DFT results

When the (111) surface of Ca6Sn2NF in Fm-3m is calculated with DFT-r2SCAN, the ionization potential (IP) is 3.4 eV.
We ran DFT-r2SCAN on a (01$\bar{1}$1)-oriented surface of trigonal Ac$_{2}$O$_{2}$S in #164 and found that its ionization potential (IP) is 4.8 eV.